| Crystal | Space group | Case | Theory | Remark | Magnetization M [μB per atom] |
|---|---|---|---|---|---|
| ScTiCo4 | F-43m | on the lattice of ScZrCo4 | r²SCAN | doubtful | 0.63 |
| LiVAsO5 | Pnma | -0.75% uniaxial strain along [100] | PBE | - | 0.12 |